Simulation summary

transition-state theory on HSE06-D3(BJ)//r2SCAN+rVV10 gives the reaction MeSO3H → O3SMe* + H* (by O-H scission; MeSO3H = methanesulfonic acid) on OH-terminated amorphous HfO₂ (6.7 OH nm⁻²) (1.19 nm² cell, gas at 10 Pa) (remark: r2SCAN+rVV10 missed its lab check on sticking probabilities; no saddle was found; one patch of a glass that a learned potential made; the product can fall back, so it assumes a further step that takes 1 s) a log10 of the net turnover frequency in s⁻¹ at 150 °C, neglecting competing reactions of 4.4, a log10 of the net turnover frequency in s⁻¹ at 250 °C, neglecting competing reactions of 4.4, a log10 of the net turnover frequency in s⁻¹ at 350 °C, neglecting competing reactions of 3.0 and a log10 of the net turnover frequency in s⁻¹ at 450 °C, neglecting competing reactions of 0.7.

r2SCAN gives F substituting for O in a stack of amorphous SiO₂ sandwiched between Mo(110) electrodes, with 1.8 nm⁻² of excess O (4.6 Å from the electrode's outer plane at interface 1, in the amorphous SiO2, at a site bonded to 2 Si, 8.9×10¹³ per cm²) (remark: one site in one model; includes another atom's leaving its site) a number of electrons donated to the metal gate by the defect, Bader partitioning of -0.70, a Q_Bader(F) of -0.86 e and a minimum bond length at the F atom (F–Si bond) of 1.56 angstrom.